crystal & symmetry & theory & E$_{f}$ [eV atom⁻¹] \\
\hline
ordered CeOI$_{0.5}$Br$_{0.5}$ & P4mm & r²SCAN+U & -3.19 \\